Calculated properties

With DFT (r2SCAN), we obtain for Fe₈Ir in R3̄, rhombohedral a mean interband contribution to Im ε between 800 and 2500 nm of 37.8, a spectrally averaged (700–1350 nm) volume-normalised absorption of a small nanosphere in water of 4.8 μm² per μm³ and a spectrally averaged (400–700 nm) volume-normalised absorption of a small nanosphere in water of 14.4 μm² per μm³.
With DFT (r2SCAN), we obtain for In2SbSe in P4/mmm a cell volume per atom of 26.5 Å3/atom.
Calculations on MnPtZn₂ in Fm3̄m, cubic with Meep, on r2SCAN yield a dense-line contrast of the mask of 94.4 % and a two-pitch best-focus delta of the mask of 7.5 nm.
With r2SCAN, with independent particles, we obtain for Co₂La₄Sn₅ in C2/m, monoclinic a thin-film extinction coefficient (k) at λ = 365 nm of 2.53 and a n_film(365 nm) of 2.58.
With DFT (r2SCAN), we obtain for Mg2Cu in Fddd a magnetic moment per atom of 0.00 μB per atom.
Calculations on a (110)-oriented surface of Hf₂N₃Y in I4/mmm, tetragonal with DFT (r2SCAN) yield an electron work function of 1.70 eV.
Calculations on a (010)-oriented surface of GaMgPd₆ in Cmmm, orthorhombic with DFT (r2SCAN) yield a surface formation energy of 1.46 J/m2.
With Boltzmann equation in r2SCAN+rVV10, we obtain for Al₂Se₄Te in I4/m, tetragonal a ratio of coherence conductivity κc to total lattice thermal conductivity κL at 300 K (BTE with the r2SCAN functional) of 1.75 %, a ratio of maximum to minimum directional lattice thermal conductivity at 300 K from the Boltzmann transport equation with the r2SCAN functional of 1.56, a lattice thermal conductivity along the least conductive direction at 300 K (BTE, r2SCAN) of 4.13 W m-1 K-1, a mean relative phonon linewidth at 300 K (BTE, r2SCAN) of 1.14 % and an average κL at 300 K (BTE, r2SCAN) of 4.90 W m-1 K-1.
With DFT (r2SCAN), we obtain for CrMnSi₂ in P2₁, monoclinic a bulk elastic modulus of 198 GPa.
With r2SCAN+U, we obtain for CuHgMn₂O₆ in C2/m, monoclinic a mass per unit volume of 6.04 g/cm³ and an energy relative to the most stable decomposition products of 12 meV/atom.
With hybrid DFT (HSE06), we obtain for BrFMn in P2₁/m, monoclinic a calculated bandgap energy of 4.64 eV.
Calculations on a (001)-oriented surface of BaSr₂Zn₄ in Immm, orthorhombic with DFT (r2SCAN) yield an electron work function of 2.47 eV.
Calculations on BaGa₂Mg₂N₄ in Cm, monoclinic with DFT (r2SCAN) yield a phononic thermal conductivity κph parallel to the crystallographic a axis at 300 K from the BTE at the r2SCAN level of 7.56 W m-1 K-1, a lattice thermal cond. κ_latt ∥ b (T = 300 K, r2SCAN, Boltzmann eq.) of 11.11 W m-1 K-1, a c-axis phonon thermal conductivity κph at T = 300 K (Boltzmann transport equation, r²SCAN meta-GGA) of 6.63 W m-1 K-1, a r2SCAN BTE mean free path Λ50 at 50% thermal conductivity accumulation at 300 K of 82.2 nm, an isotopically pure average lattice thermal conductivity at 300 K (r2SCAN, BTE) of 8.32 W m-1 K-1 and a four-phonon contribution to the total scattering rate of heat-carrying phonons at 300 K (BTE, r2SCAN) of 5.2 %.
With the Boltzmann equation for a metal (on r2SCAN's electron-phonon coupling, with PBEsol's spin-orbit correction), we obtain for C₄MoTa₄ in I4/m, tetragonal an electron λ_mfp (300 K, r2SCAN, any SOC correction applied) of 7.2 nm, a phonon-limited electrical resistivity at 300 K (r2SCAN, including any spin-orbit correction) of 30.12 μΩ·cm, a r2SCAN resistivity of a square wire of width 8 nm at 300 K, including any spin-orbit correction of 42.9 μΩ·cm, a Drude relaxation time at 300 K (r2SCAN, with any spin-orbit correction) of 11.2 fs, a ρ_max/ρ_min over crystal directions of 1.53 and a phonon-limited resistivity along the most conductive direction at 300 K of 26.65 μΩ·cm.
Calculations on BiCa₄I₅ in C2/m, monoclinic with hybrid DFT (HSE06) yield a calculated Eg^dir of 2.14 eV, a mass per unit volume of 4.14 g/cm³ and an energy relative to the most stable decomposition products of 6 meV/atom.
With DFT (r2SCAN), we obtain for Tb3GaC in Pm-3m a cell volume per atom of 23.1 Å3/atom.